Calculated properties

compound	space group	functional	result
PbSnGe2	Pmm2	DFT (PBEsol)	DOS within ~0.2 eV of EF 0.194 states/eV per atom; Fermi velocity averaged over the Fermi surface 5.393 10⁵ m/s
TaLiSe3	R-3c	r2SCAN meta-GGA	theoretical density 6.281 g/cm3; average nearest-neighbour interatomic distance 2.526 angstrom; a-axis length 6.742 angstrom; lattice parameter c 17.12 angstrom; average of the 6 shortest interatomic distances from the Ta site 2.560 angstrom